Computed values

| Compound | System | Functional | Remark | Result |
|---|---|---|---|---|
| Si27C18O45H54 supercell representing low-k OSG (SiCOH) with 2 terminal methyls per 3 Si | reaction Si-O + HF → Si-F + H-O of one molecule with one Si-O bond, lowest obtained in a survey of bonds of the same type | r2SCAN+rVV10 | barely checked against measurements; the glass is a bond-switching model; probably about 0.2 eV too low, to judge by coupled cluster on molecules | transition-state energy (relative to the free gas and the empty glass) 0.56 eV |
| amorphous SiO2 film surface with an areal OH density of 4.1/nm² | reaction O-H* + Ru(EtCp)2 → O-Ru(EtCp)* + EtCpH (Ru(EtCp)2 = bis(ethylcyclopentadienyl)ruthenium) at a full inhibitor layer of butyltrihydroxysilane (bound by Si(nBu)(OH)3 + H* → SiC4H11O2* + H2O; 2.8 per nm²), less one molecule per cell,, 1.45 nm² of surface per supercell | r2SCAN+rVV10 | not checked against measurements; an unconfirmed saddle; one patch of a glass that a learned potential made; the slab has a lower form | transition-state energy (relative to the separated reactants) 1.09 eV; activation barrier (from the adsorbed state) 2.13 eV |
| pristine Ru(0001) | reaction [C4H9S]* + SiH3(NiPr2) → NiPr2* + [C4H9S]SiH3 (SiH3(NiPr2) = (diisopropylamino)silane) at a full inhibitor layer of butanethiol (bound by BuSH → C4H9S* + ½ H2; 5.7 per nm²), 1.57 nm² of surface per supercell | optB88-vdW//r2SCAN+rVV10 | not checked against measurements; from a constrained structure, not a true saddle | transition-state energy (relative to the separated reactants) 6.23 eV; activation barrier (from the adsorbed state) 6.75 eV |
| amorphous Si3N4 with surface densities of 4.3 NH2 and 4.3 NH per nm² | reaction [C4H7O2]* + Ru(EtCp)2 → EtCp* + [C4H7O2]Ru(EtCp) (Ru(EtCp)2 = bis(ethylcyclopentadienyl)ruthenium) at a full inhibitor layer of butanoic acid (bound by nPrCOOH + NH2* → C4H7O2* + NH3; 4.3 per nm²), 1.16 nm² of surface per supercell | ωB97M-V//r2SCAN+rVV10 | not checked against measurements; from a constrained structure, not a true saddle; its edge-sharing tetrahedra may be unusually reactive; one patch of a glass that a learned potential made; the slab has a lower form | transition-state energy (relative to the separated reactants) 7.40 eV; activation barrier (from the adsorbed state) 8.39 eV |
| (110)-oriented Mo with a (2×1) superstructure of O in threefold hollows (one O per two surface Mo atoms) | reaction Hf(NMe2)4 → C8H23HfN4* + H* (by C-H scission, on the surface's metal atoms; Hf(NMe2)4 = tetrakis(dimethylamido)hafnium), 1.12 nm² of surface per supercell | optB88-vdW//r2SCAN+rVV10 | r2SCAN+rVV10 missed its lab check on barriers; a lower path may exist; crowded by its periodic images; other bonds change too | transition-state energy (relative to the separated reactants) -2.23 eV |
| amorphous Al2O3 film surface with an areal OH density of 7.2/nm² | reaction O-H* + Mo(MeCp)(CO)2(NO) → O-Mo(CO)2(NO)* + MeCpH (Mo(MeCp)(CO)2(NO) = dicarbonyl(methylcyclopentadienyl)(nitrosyl)molybdenum) at a full inhibitor layer of bis(dimethylamino)dimethylsilane (bound by SiMe2(NMe2)2 + H* → SiC4H12N* + C2H7N; 1.8 per nm²), 1.11 nm² of surface per supercell | optB88-vdW//r2SCAN+rVV10 | not checked against measurements; an unconfirmed saddle; one patch of a glass that a learned potential made; the slab has a lower form | transition-state energy (relative to the separated reactants) 1.40 eV; activation barrier (from the adsorbed state) 2.24 eV; shift of the transition-state energy by the inhibitor (inhibited less uninhibited surface, each at its best site) 1.40 eV |
| amorphous HfO2 film surface with an areal OH density of 6.7/nm² | reaction HfCl4 → HfCl3* + Cl* at a full inhibitor layer of ethanethiol (bound by EtSH + OH* → C2H5S* + H2O; 3.3 per nm²), 1.19 nm² of surface per supercell | HSE06-D3(BJ)//r2SCAN+rVV10 | not checked against measurements; one patch of a glass that a learned potential made; the top may be a constrained point on the way into the layer | transition-state energy (relative to the separated reactants) -0.53 eV; shift of the transition-state energy by the inhibitor (inhibited less uninhibited surface, each at its best site) 1.84 eV |
| pristine Cu(111) | reaction C2H5O* + H2O → EtOH + OH* at a full inhibitor layer of ethanol (bound by EtOH → C2H5O* + ½ H2; 4.7 per nm²), 1.48 nm² of surface per supercell | rev-vdW-DF2//r2SCAN+rVV10 | r2SCAN+rVV10 missed its lab check on layers' densities and losses | transition-state energy (relative to the separated reactants) -0.13 eV; reaction energy (from the separated reactants to the adsorbed products) -0.27 eV; reaction energy (from the separated reactants to the separated products) 0.40 eV; desorption energy of the gaseous product 0.67 eV |
| amorphous organosilicate dielectric (SiCOH) containing one -CH3 group per silicon atom (simulated as Si22C22O33H66) | reaction Si-O + HBr → Si-Br + H-O of one molecule with one Si-O bond, for one representative 1.63 Å Si–O bond, attacked Si coordinated by 3 O and 1 C, leaving O by 2 Si, Si–O–Si angle 130° | r2SCAN on r2SCAN+rVV10 geometries | barely checked against measurements; the glass is a bond-switching model; probably about 0.2 eV too low, to judge by coupled cluster on molecules | transition-state energy (relative to the free gas and the empty glass) 1.46 eV; activation barrier (from the molecule's lowest state beside the bond) 1.49 eV |
| bare W(110) | reaction [C2H3O2]* + Hf(NEtMe)4 → NEtMe* + [C2H3O2]Hf(NEtMe)3* (Hf(NEtMe)4 = tetrakis(ethylmethylamido)hafnium) at a full inhibitor layer of acetic acid (bound by AcOH → C2H3O2* + ½ H2; 7.4 per nm²), less one molecule per cell,, 1.48 nm² cell | rev-vdW-DF2//r2SCAN+rVV10 | not checked against measurements; from a constrained structure, not a true saddle | transition-state energy (relative to the separated reactants) 4.11 eV; activation barrier (from the adsorbed state) 4.59 eV |
| hydroxylated hexagonal La2O3(0001) (10.0 OH/nm²) | reaction OH* + aniline → NHPh* + H2O, 1.20 nm² of surface per supercell | rev-vdW-DF2//r2SCAN+rVV10 | r2SCAN+rVV10 missed its lab check on barriers; the slab has a lower form; the surface has many forms, and lower ones may exist | transition-state energy (relative to the separated reactants) -0.57 eV |
| hydrogenated amorphous Si network (H12Si108) in which 10% of the atoms are H | reaction Si-H + HF → Si-F + H2 of one molecule with one Si-H bond, lowest obtained in a survey of bonds of the same type | PBE0-D3(BJ) on r2SCAN+rVV10 geometries | barely checked against measurements; a learned potential made the glass; some cells of the glass have a lower form; probably about 0.2 eV too low, to judge by coupled cluster on molecules | transition-state energy (relative to the free gas and the empty glass) 1.06 eV |